Crystal & Symmetry & Theory & Result \\
\hline
Ti5Rh6In & P-3m1, no. 164 & r²SCAN+rVV10 & mean surface energy of the equilibrium shape 1.95 J/m²; share of the equilibrium shape on its main form of face 33.8 %; flatness of the equilibrium shape 1.14; elongation of the equilibrium shape 1; sphericity of the equilibrium shape 0.94; formation energy of a 5 nm particle -0.541 eV per atom \\
BaZnGa & P-6m2, no. 187 & r²SCAN+rVV10 & mean surface energy of the equilibrium shape 0.74 J/m²; flatness of the equilibrium shape 1; elongation of the equilibrium shape 1; sphericity of the equilibrium shape 0.94; formation energy of a 5 nm particle -0.198 eV per atom \\
Ti2SiC & P63/mmc & DFT (r2SCAN) & mean surface energy of the equilibrium shape 2.20 J/m²; share of the equilibrium shape on its main form of face 47 %; flatness of the equilibrium shape 1; elongation of the equilibrium shape 1.36; sphericity of the equilibrium shape 0.93; formation energy of a 5 nm particle -0.635 eV per atom \\
ThIrGa & P-62m & DFT (PBEsol) & mean surface energy of the equilibrium shape 1.52 J/m²; share of the equilibrium shape on its main form of face 46.1 %; flatness of the equilibrium shape 1; elongation of the equilibrium shape 1.06; sphericity of the equilibrium shape 0.96; formation energy of a 5 nm particle -0.658 eV per atom \\